compound & space group & system & lab value & theory & remark & total magnetic moment per atom [μB/atom] \\
\hline
Nb4V4Ru4Al3Ga & #215 & - & - & r²SCAN & - & 0.75 \\
CrPt7 & #139 & uniaxial strain ε = +3% along [001] & - & revTPSS & - & 0.35 \\
Ba3RuFe2S9 & #164 & - & - & r²SCAN & - & 0.77 \\
Dy4SiSe3 & I4/mmm & - & - & HLE17 & - & 2.22 \\
Fe2Sb3 & R-3c & - & - & PBEsol+SOC & - & 0.18 \\
SrCaNi4F12 & C2/m & +2% biaxial strain in the (001) plane & - & GGA-PBEsol & - & 0.44 \\
RuFeCoGa & P4/nmm & - & - & r²SCAN & - & 1.11 \\
Ti3VRu2Si4 & #38 & uniaxial strain ε = +1.5% along [010] & - & GGA-PBEsol & - & 0.00 \\
Ba2FeNi3P8 & P-4m2 & - & - & r²SCAN & - & 0.12 \\
FeCr2S4 & Fd-3m & - & saturation moment per atom 0.214 μB (spinel) & LDA & - & 0.29 \\
Fr2CuCl5 & P4/mmm & - & - & N12-SX & - & 0.10 \\
hcp Ni & - & uniaxial strain ε = +1.5% along [0001] & unstrained Ni (Fm-3m): saturation moment per atom 0.606 μB (extrapolated to 0 K) & GGA-PBEsol & doubtful & 0.62 \\